Computed values

ScFeRu intermetallic (Imma)
functional: r2SCAN
on-site magnetic moment m_Sc: -0.44 Bohr magnetons
on-site magnetic moment m_Fe: 2.74 Bohr magnetons
on-site magnetic moment m_Ru: 0.64 Bohr magnetons

VCo<sub>3</sub>In<sub>2</sub> intermetallic (P4/mmm)
functional: r2SCAN
on-site magnetic moment m_V: 0.22 Bohr magnetons

Na3MnSc2S6 (C2/m)
functional: r2SCAN
on-site magnetic moment m_Mn: 3.74 Bohr magnetons

WMnIr<sub>6</sub> intermetallic (P4/mmm)
functional: r2SCAN
on-site magnetic moment m_W: 0.11 Bohr magnetons
on-site magnetic moment m_Mn: 3.71 Bohr magnetons

Zr3VS8 (R-3m)
functional: r2SCAN+rVV10
on-site magnetic moment m_V: 1.01 Bohr magnetons

TiTaC (titanium tantalum carbide) (P3m1)
functional: r2SCAN
on-site magnetic moment m_Ti: 0.14 Bohr magnetons
on-site magnetic moment m_Ta: 0.06 Bohr magnetons

Cr<sub>3</sub>Se<sub>2</sub>S<sub>2</sub> (C2/m)
functional: r2SCAN
on-site magnetic moment m_Se: -0.12 Bohr magnetons
on-site magnetic moment m_S: -0.10 Bohr magnetons

TlAg2PdBr8 (P2/m)
functional: r2SCAN+rVV10
on-site magnetic moment m_Pd: 0.57 Bohr magnetons